{"compound": "Zr2Ni2Si", "space_group": "C2/c", "method": "r2SCAN", "unscreened intraband plasma energy [eV]": 3.00, "minimum unscreened plasma energy over polarizations [eV]": 2.64, "lowest bulk plasmon energy [eV]": 16.90, "plasmonic FOM (−Re ε/Im ε) at 633 nm": 0.19, "solar absorptance αs (opaque) [%]": 41, "daylight transmission at 10 nm thickness [%]": 29}
{"compound": "Ca3Au2Ge", "space_group": "Cmmm", "method": "r2SCAN", "unscreened intraband plasma energy [eV]": 4.31, "minimum unscreened plasma energy over polarizations [eV]": 3.16, "lowest bulk plasmon energy [eV]": 11.66, "plasmonic FOM (−Re ε/Im ε) at 633 nm": 0.79, "solar absorptance αs (opaque) [%]": 32, "daylight transmission at 10 nm thickness [%]": 43}